An O atom (bonded to 1 In, 1 Ga and 1 Zn; 2.94 Å from the defect) at interstitial H (charge -1; as H on metal; nearest metals In at 1.9 Å, In at 2.0 Å, Zn at 3.3 Å, Zn at 3.3 Å and Ga at 3.3 Å) in amorphous InGaZnO4 was studied in r²SCAN (remark: such values missed their lab check; a learned potential made the glass; usually not the lowest form at this charge; the sign means little, as η is near 1), where its nuclear quadrupole coupling constant C_Q of ¹⁷O equals 3.92 MHz and its electric field gradient asymmetry parameter equals 0.93.

Within HSE06, substitutional defect Si_Sn in an unsupported 1T-SnSe2 sheet one monolayer thick (remark: the defect holds the carrier little better than the perfect sheet does; one charge is never the lowest in HSE06 (negative U); such values missed their lab check) is found to have a charge-state transition level (+1/0) referenced to the VBM of -0.12 eV, a charge-state transition level (+1/0) under the CBM of 1.65 eV and a (+1/0) transition level referenced to vacuum of -6.70 eV.